Calculated properties

VC [Fm-3m], cleavage on the (100) plane, cut between atomic planes 2.07 Å apart, with V and C outermost on both sides
functional: r²SCAN
rigid separation energy (at a rigid opening of 0.15 Å): 0.207 J/m²
rigid separation energy (at a rigid opening of 0.3 Å): 0.638 J/m²
rigid separation energy (at a rigid opening of 0.36 Å): 0.829 J/m²
rigid separation energy (at a rigid opening of 0.45 Å): 1.116 J/m²
rigid separation energy (at a rigid opening of 0.6 Å): 1.561 J/m²
rigid separation energy (at a rigid opening of 0.8 Å): 2.053 J/m²

SrO [Fm-3m], cleavage on the (211) plane, cut between atomic planes 1.05 Å apart, with Sr and O outermost on both sides
functional: r²SCAN
rigid separation energy (at a rigid opening of 0.15 Å): 0.070 J/m²
rigid separation energy (at a rigid opening of 0.3 Å): 0.251 J/m²
rigid separation energy (at a rigid opening of 0.45 Å): 0.510 J/m²
rigid separation energy (at a rigid opening of 0.6 Å): 0.817 J/m²
rigid separation energy (at a rigid opening of 0.8 Å): 1.266 J/m²
rigid separation energy (at a rigid opening of 0.87 Å): 1.427 J/m²

TiN [Fm-3m], cleavage through a sheet of interstitial C in the (100) plane, 2.79 C per nm² or 1 per 4 primitive cells of the plane, neutral cell, cut between atomic planes 2.12 Å apart, with Ti and N outermost on both sides
functional: r²SCAN
rigid separation energy (at a rigid opening of 0.25 Å): 0.384 J/m²
rigid separation energy (at a rigid opening of 0.37 Å): 0.677 J/m²
rigid separation energy (at a rigid opening of 0.45 Å): 0.875 J/m²
rigid separation energy (at a rigid opening of 0.65 Å): 1.331 J/m²
rigid separation energy (at a rigid opening of 0.9 Å): 1.772 J/m²
rigid separation energy (at a rigid opening of 1.4 Å): 2.289 J/m²

hexagonal gallium(III) nitride (GaN) [P6_3mc], (10-10) cleavage through a layer of substitutional In on Ga sites, wurtzite structure, 1.51 In per nm² or 1 per 4 primitive cells of the plane, neutral cell, cut between atomic planes 1.84 Å apart, with Ga and N outermost on both sides
functional: r²SCAN
rigid separation energy (rigidly separated, far apart): 4.655 J/m²

BeSe [F-43m], cleavage on the (100) plane, cut between atomic planes 1.29 Å apart, with Se outermost on one side and Be on the other
functional: r²SCAN
rigid separation energy (at a rigid opening of 0.15 Å): 0.085 J/m²
rigid separation energy (at a rigid opening of 0.3 Å): 0.315 J/m²
rigid separation energy (at a rigid opening of 0.45 Å): 0.658 J/m²
rigid separation energy (at a rigid opening of 0.6 Å): 1.077 J/m²
rigid separation energy (at a rigid opening of 0.8 Å): 1.707 J/m²
rigid separation energy (at a rigid opening of 0.9 Å): 2.037 J/m²

cubic rhodium metal (Rh) [Fm-3m], (111) cleavage through a layer of substitutional Hf on Rh sites, 4.0 Hf per nm² or 1 per 4 primitive cells of the plane, neutral cell, cut between atomic planes 2.19 Å apart
functional: r²SCAN
remark: r2SCAN probably overstates the clean faces' magnetism
rigid separation energy (at a rigid opening of 2.2 Å): 4.335 J/m²
rigid separation energy (rigidly separated, far apart): 4.706 J/m²

hexagonal ruthenium metal (Ru) [P6_3/mmc], (0001) cleavage through a layer of substitutional Ag on Ru sites, 3.95 Ag per nm² or 1 per 4 primitive cells of the plane, neutral cell, cut between atomic planes 2.13 Å apart
functional: r²SCAN
rigid separation energy (at a rigid opening of 0.25 Å): 0.419 J/m²
rigid separation energy (at a rigid opening of 0.45 Å): 1.037 J/m²
rigid separation energy (at a rigid opening of 0.53 Å): 1.303 J/m²
rigid separation energy (at a rigid opening of 0.65 Å): 1.699 J/m²
rigid separation energy (at a rigid opening of 0.9 Å): 2.470 J/m²
rigid separation energy (at a rigid opening of 1.4 Å): 3.627 J/m²

Co [P63/mmc], cleavage through a sheet of interstitial B in the (0001) plane, 4.78 B per nm² or 1 per 4 primitive cells of the plane, neutral cell, cut between atomic planes 1.98 Å apart
functional: GGA-PBEsol
rigid separation energy (at a rigid opening of 0.25 Å): 0.404 J/m²
rigid separation energy (at a rigid opening of 0.45 Å): 1.064 J/m²
rigid separation energy (at a rigid opening of 0.58 Å): 1.554 J/m²
rigid separation energy (at a rigid opening of 0.65 Å): 1.820 J/m²
rigid separation energy (at a rigid opening of 0.9 Å): 2.722 J/m²
rigid separation energy (at a rigid opening of 1.4 Å): 4.060 J/m²

orthorhombic Cu3Sn [Pmmn], cleavage along the (100) plane, D0a structure, axes b < c < a, cut between atomic planes 1.35 Å apart, with Cu and Sn outermost on one side and Cu on the other
functional: r²SCAN
rigid separation energy (at a rigid opening of 0.15 Å): 0.082 J/m²
rigid separation energy (at a rigid opening of 0.3 Å): 0.251 J/m²
rigid separation energy (at a rigid opening of 0.45 Å): 0.462 J/m²
rigid separation energy (at a rigid opening of 0.6 Å): 0.690 J/m²
rigid separation energy (at a rigid opening of 0.8 Å): 0.995 J/m²
rigid separation energy (at a rigid opening of 1.05 Å): 1.346 J/m²

hexagonal titanium diboride (TiB2) [P6/mmm], cleavage along the (0001) plane, AlB2-type structure, cut between atomic planes 1.61 Å apart, with Ti outermost on one side and B on the other
functional: r²SCAN
remark: r2SCAN probably overstates the clean faces' magnetism
rigid separation energy (at a rigid opening of 0.15 Å): 0.214 J/m²
rigid separation energy (at a rigid opening of 0.3 Å): 0.739 J/m²
rigid separation energy (at a rigid opening of 0.45 Å): 1.440 J/m²
rigid separation energy (at a rigid opening of 0.6 Å): 2.224 J/m²
rigid separation energy (at a rigid opening of 0.66 Å): 2.546 J/m²
rigid separation energy (at a rigid opening of 0.8 Å): 3.293 J/m²

hexagonal tantalum mononitride (TaN) [P-62m], cleavage along the (10-10) plane, ε-phase structure, cut between atomic planes 1.50 Å apart, with Ta and N outermost on one side and Ta on the other
functional: r²SCAN
remark: r2SCAN probably overstates the clean faces' magnetism
rigid separation energy (at a rigid opening of 1.05 Å): 4.782 J/m²
rigid separation energy (at a rigid opening of 1.4 Å): 5.792 J/m²
rigid separation energy (at a rigid opening of 1.9 Å): 6.471 J/m²
rigid separation energy (at a rigid opening of 2.6 Å): 6.851 J/m²
rigid separation energy (at a rigid opening of 3.6 Å): 7.088 J/m²
rigid separation energy (rigidly separated, far apart): 7.210 J/m²

tetragonal silicon dioxide (SiO2) [P4_2/mnm], cleavage along the (001) plane, rutile-type structure, cut between atomic planes 1.33 Å apart, with Si and O outermost on both sides
functional: r²SCAN
rigid separation energy (at a rigid opening of 0.15 Å): 0.394 J/m²
rigid separation energy (at a rigid opening of 0.3 Å): 1.309 J/m²
rigid separation energy (at a rigid opening of 0.45 Å): 2.444 J/m²
rigid separation energy (at a rigid opening of 0.6 Å): 3.613 J/m²
rigid separation energy (at a rigid opening of 0.8 Å): 5.045 J/m²
rigid separation energy (at a rigid opening of 1.05 Å): 6.491 J/m²

tetragonal CuAu [P4/mmm], cleavage along the (001) plane, L10 structure, cut between atomic planes 1.79 Å apart, with Cu outermost on one side and Au on the other
functional: r²SCAN
rigid separation energy (at a rigid opening of 0.15 Å): 0.078 J/m²
rigid separation energy (at a rigid opening of 0.3 Å): 0.268 J/m²
rigid separation energy (at a rigid opening of 0.45 Å): 0.519 J/m²
rigid separation energy (at a rigid opening of 0.6 Å): 0.801 J/m²
rigid separation energy (at a rigid opening of 0.8 Å): 1.168 J/m²
rigid separation energy (at a rigid opening of 1.05 Å): 1.571 J/m²

cubic Ir3Ta [Pm-3m], cleavage along the (100) plane, L12 structure, cut between atomic planes 1.95 Å apart, with Ir and Ta outermost on one side and Ir on the other
functional: r²SCAN
rigid separation energy (at a rigid opening of 0.15 Å): 0.216 J/m²
rigid separation energy (at a rigid opening of 0.3 Å): 0.738 J/m²
rigid separation energy (at a rigid opening of 0.45 Å): 1.423 J/m²
rigid separation energy (at a rigid opening of 0.6 Å): 2.173 J/m²
rigid separation energy (at a rigid opening of 0.8 Å): 3.163 J/m²
rigid separation energy (at a rigid opening of 1.05 Å): 4.272 J/m²

CoSi2 [Fm-3m], cleavage through a sheet of Cu on Co sites in the (111) plane, fluorite-type structure, 2.05 Cu per nm² or 1 per 4 primitive cells of the plane, neutral cell, cut between atomic planes 1.53 Å apart, with Si outermost on both sides
functional: r²SCAN
rigid separation energy (at a rigid opening of 0.25 Å): 0.399 J/m²
rigid separation energy (at a rigid opening of 0.45 Å): 0.972 J/m²
rigid separation energy (at a rigid opening of 0.65 Å): 1.549 J/m²
rigid separation energy (at a rigid opening of 0.9 Å): 2.166 J/m²
rigid separation energy (at a rigid opening of 1.4 Å): 2.891 J/m²
rigid separation energy (at a rigid opening of 2.2 Å): 3.174 J/m²

hexagonal aluminum nitride (AlN) [P6_3mc], (10-10) cleavage through a layer of substitutional Ca on Al sites, wurtzite structure, 1.62 Ca per nm² or 1 per 4 primitive cells of the plane, neutral cell, cut between atomic planes 1.79 Å apart, with Al and N outermost on both sides
functional: r²SCAN
rigid separation energy (rigidly separated, far apart): 5.404 J/m²

cubic molybdenum (Mo) [Im-3m], (100) cleavage through a layer of substitutional In on Mo sites, 2.52 In per nm² or 1 per 4 primitive cells of the plane, neutral cell, cut between atomic planes 1.58 Å apart
functional: r²SCAN
remark: r2SCAN probably overstates the clean faces' magnetism
rigid separation energy (at a rigid opening of 0.25 Å): 0.394 J/m²
rigid separation energy (at a rigid opening of 0.45 Å): 1.029 J/m²
rigid separation energy (at a rigid opening of 0.65 Å): 1.760 J/m²
rigid separation energy (at a rigid opening of 0.9 Å): 2.665 J/m²
rigid separation energy (at a rigid opening of 1.4 Å): 4.127 J/m²
rigid separation energy (at a rigid opening of 2.2 Å): 5.454 J/m²